## SiH3SiH2 on Co/Si-terminated CoSi(100) with 3.2 Me-amd nm⁻² preadsorbed, 1.56 nm² cell, Me-amd: N,N'-dimethylacetamidinate
rev-vdW-DF2 results
remark: this method missed its lab check on clean surfaces; the layer has a lower arrangement that the search missed
formation energy relative to SiH4(g) and H2(g): -0.53 eV

## vacant oxygen site near the boundary between amorphous SiO2 and the (010) face of β-phase Ga2O3, 3.1 Å into the amorphous SiO2 from interface 1, at a site bonded to 2 Si, Fermi level at the VBM of β-Ga2O3, against O2 molecules
HSE06 results
remark: one site in one model; not checked against measurements
defect formation energy in charge state 0: 5.05 eV

## NH2NH adsorbed on ethylbenzene-precovered Ru(10-15) (1.8 PhEt/nm²), 1.69 nm² cell, PhEt: ethylbenzene
r2SCAN+rVV10//rev-vdW-DF2 results
remark: the same calculation in rev-vdW-DF2 missed its lab check on clean surfaces
formation energy relative to NH3(g) and H2(g): 0.32 eV

## atomic H adsorbed on Ru/Si-terminated CsCl-type RuSi(110) precovered with 14.4 H per nm², 0.97 nm² cell
rev-vdW-DF2 results
remark: this method missed its lab check on clean surfaces
ΔE_f (vs. H2(g)): -0.05 eV
ΔΔE_ads vs. clean surface (positive = weaker binding): 0.17 eV

## NiCl* on Cl-precovered Ni-terminated δ-Ni2Si(100) (cell axes ordered b < a < c, 5.7 Cl per nm²), 1.05 nm² cell
rev-vdW-DF2 results
remark: this method missed its lab check on clean surfaces; an adsorbed state may be short-lived
formation energy (reference species: Ni(s), HCl(g), H2(g)): -1.01 eV
ΔΔE_ads vs. clean surface (positive = weaker binding): 0.33 eV

## Al(hfac)(CH3) adsorbed on Rh(100), hfac: hexafluoroacetylacetonate
RPBE//rev-vdW-DF2 results
remark: the same calculation in rev-vdW-DF2 missed its lab check
ΔE_f (vs. Al(s), CH4(g), H2O(g), HF(g), H2(g)): 9.56 eV

## SiH3SiHSiH3/Mo5Si3(110) (Si-terminated)
RPBE//rev-vdW-DF2 results
remark: the same calculation in rev-vdW-DF2 missed its lab check
formation energy relative to SiH4(g) and H2(g): -0.45 eV

## SiH3SiH2SiH2 adsorbed on Ni/Si-terminated NiSi(111) precovered with 1.9 dmap per nm², 1.54 nm² cell, dmap: 1-dimethylamino-2-propoxide
optB88-vdW//rev-vdW-DF2 results
remark: the same calculation in rev-vdW-DF2 missed its lab check on clean surfaces; the layer has a lower arrangement that the search missed
formation energy relative to SiH4(g) and H2(g): -1.24 eV

## Cu on In's site near the interface of amorphous HfO2 on amorphous In3GaZn2O8, 0.6 Å into the amorphous In3GaZn2O8 from interface 2, at a site bonded to 6 O, Fermi level at the VBM of amorphous In3GaZn2O8, against fcc Cu and tetragonal In
r2SCAN results
remark: one site in one model; not converged with the cell's size; not checked against measurements
defect formation energy in charge state 0: 3.68 eV

## an In vacancy near the interface of pseudomorphic In0.5Ga0.5As on InP(001), 3.7 Å into the InP from interface 1, at a site bonded to 4 P, Fermi level at the VBM of In0.5Ga0.5As, against tetragonal In
HISS results
remark: one site in one model; the defect moves or rebonds away from this site; not converged with the cell's size; a hybrid's energy for a metal is a doubtful reference; not checked against measurements
defect formation energy in charge state -1: 5.43 eV

## H interstitial near the amorphous La2O3/amorphous SiO2 interface, 5.5 Å into the amorphous La2O3 from interface 1, bonded to 1 La + 1 O at charge +2, bonded to 4 La at charge -1, Fermi level at the VBM of amorphous La2O3, against H2 molecules
HSE06 results
remark: one site in one model; not converged with the cell's size; its depth differs with its charge; not checked against measurements
defect formation energy in charge state -1: 3.26 eV

## near-interface C_Si in the SiO2/Si3N4 system, 1.8 Å into the amorphous SiO2 from interface 2, at a site bonded to 1 N + 3 O, Fermi level at the VBM of amorphous Si3N4, against graphite and Si
HSE06 results
remark: one site in one model; includes a wider rearrangement of the stack; not checked against measurements
defect formation energy in charge state 0: 3.89 eV